| compound | case | theory | remark | Bader effective charge of Zr at the easiest hop's saddle, positive for electron loss [e] | VB(Zr) at the TS of the lowest-Ea hop [Å3] | m_Zr at the transition state (TS) of the lowest-barrier hop [μB] | nearest-neighbour distance of Zr at the saddle point of the lowest-barrier hop [Å] |
|---|---|---|---|---|---|---|---|
| zirconium interstitial in amorphous Hf41Si11N48 | inserted into the largest voids, then relaxed, average over sites | r2SCAN | a learned potential made the glass | 1.64 | 14.8 | 0 | 2.12 |